Compound	System	Functional	Remark	Mean internuclear distance r of the bonds taking part in the stretch [Å]	Axial component of the bond's Cartesian interatomic force constant [eV/Å²]
hydroxylated (101) face of α-cristobalite SiO2 with 4.9 OH nm⁻² present as single silanols	band of the O-H stretch of OH bonded to Si (the higher in wavenumber of 2 such; one mode per cell) at the reacting site after the step Zn-O-H* + HfCl4 → Zn-O-HfCl3* + HCl (earlier: ZnMe2 binds at O-H and loses Me as CH4, then H2O replaces the grafted group's Me with OH, releasing CH4), 1.6 nm² cell	r2SCAN+rVV10	the product may have lower forms	0.961	50.1